formula & space group & system & method & remark & result \\
\hline
Ag$_{4}$SrBa$_{3}$Se$_{6}$ & Cm, #8 & -1% biaxial strain parallel to (100) & HSE06 & - & calculated direct band gap 1.982 eV; strain energy E$_{s}$ 1.395 meV atom⁻¹; mean in-plane stress (negative in compression) -0.819 GPa \\
MgSrSb & I4/mmm, #139 & - & TM & - & volume 28.9 Å^3/atom \\
MnHgSeTe & P3m1 & - & r2SCAN & not the ground state & net magnetization 1.25 Bohr magnetons per atom \\
Al$_{5}$GaAs$_{6}$ & C222, #21 & - & PBEsol & without LO-TO splitting & ω$_{max}$(Γ) 384 cm⁻¹ \\